Simulation summary

PBEsol gives rhombohedral NiRh4Si2 (R-3m, rhombohedral) a D(E) averaged from about 0.4 eV below to about 0.4 eV above EF of 0.820 states/eV per atom.

PBEsol gives tetragonal Al2CoMn2Ni2Pt (P-4m2, tetragonal) a D(E) averaged from about 0.4 eV below to about 0.4 eV above EF of 0.527 states/eV per atom, a spin polarization around the Fermi energy of 9.25 % and a highest spin magnetic moment among all atomic sites of 3.177 μ_B.

r2SCAN+SOC gives nickel on the gold site in tetragonal AuCuO2 (I4_122, tetragonal) (sublattice concentration 1/8) a D(E) averaged from about 0.4 eV below to about 0.4 eV above EF of 0.477 states/eV per atom.

HSE12s gives neutral platinum on the selenium site (site 2 of 2) in trigonal Pt3SSe4Te (P3, trigonal) (27 atoms per supercell) a D(E) averaged from about 0.4 eV below to about 0.4 eV above EF of 0.155 states/eV per atom.

r2SCAN+SOC predicts that a neutral titanium vacancy in tetragonal Ge2Ti2W (P4/mbm, tetragonal) (30 atoms per supercell) has a D(E) averaged from about 0.4 eV below to about 0.4 eV above EF of 0.447 states/eV per atom.

r2SCAN gives infinite-layer SrCuO2 (P4/mmm) a D(E) averaged from about 0.4 eV below to about 0.4 eV above EF of 0.174 states/eV per atom.

r2SCAN+SOC gives a neutral B interstitial in V2Pt3 (I4/mmm) (25-atom cell) a D(E) averaged from about 0.4 eV below to about 0.4 eV above EF of 0.743 states/eV per atom.

PBEsol predicts that manganese on the aluminum site (next to 6 Al and 6 Ti) in HfGa2-type Al2Ti (12.5% Mn doping) has a D(E) averaged from about 0.4 eV below to about 0.4 eV above EF of 0.616 states/eV per atom, a spin polarization around the Fermi energy of -5.80 %, a total spin magnetic moment of the cell of 1.826 μ_B and a highest spin magnetic moment among all atomic sites of 2.233 μ_B.

optB88-vdW gives 4Ha-Se2Ta a D(E) averaged from about 0.4 eV below to about 0.4 eV above EF of 0.678 states/eV per atom.

BEEF-vdW gives neutral interstitial argon in monoclinic Ag8SnSr3 (Cm, monoclinic) (36 atoms per supercell) a D(E) averaged from about 0.4 eV below to about 0.4 eV above EF of 0.416 states/eV per atom.

r2SCAN gives cubic In2OY6 (Fm-3m, cubic) a D(E) averaged from about 0.4 eV below to about 0.4 eV above EF of 0.868 states/eV per atom.

HSE06 predicts that orthorhombic Ag2Cu6Rh (Imm2, orthorhombic) has a D(E) averaged from about 0.4 eV below to about 0.4 eV above EF of 0.283 states/eV per atom and an energy relative to the composition-weighted average of RhCu8 and RhAg8 in their I4/mmm forms of 52.77 meV per atom.